amorphous Ga-Zn oxide (Ga:Zn = 5:1), Ga atom (bonded to 4 O; 3.21 Å from the defect) at interstitial H (charge -1; as H on metal; nearest metals Ga at 1.6 Å, Zn at 1.9 Å, Ga at 3.0 Å, Ga at 3.2 Å and Ga at 3.2 Å); LAK on r²SCAN geometries (remark: such values missed their lab check; a learned potential made the glass; usually not the lowest form at this charge); ⁷¹Ga quadrupolar coupling constant C_Q: -11.5 MHz
amorphous In-Ga-O with In:Ga = 1:5, Ga atom (bonded to 4 O; to 5 O without the defect; 2.05 Å from the defect) at an O vacancy (charge +2; the missing O was bonded to 3 Ga; nearest metals Ga at 1.8 Å, Ga at 2.0 Å, Ga at 2.3 Å, Ga at 2.5 Å and Ga at 3.2 Å); LAK on r²SCAN geometries (remark: such values missed their lab check; a learned potential made the glass; includes a lasting rearrangement of the glass; the sign means little, as η is near 1); ⁷¹Ga quadrupolar coupling constant C_Q: -22.2 MHz